Simulation summary

La₃O₄ (P6₃/mmc) | r2SCAN meta-GGA | ρ 6.15 g/cm3 | decomposition energy ΔE_d (compound minus competing phases) 30 meV atom⁻¹ | energy of cohesion 6.79 eV per atom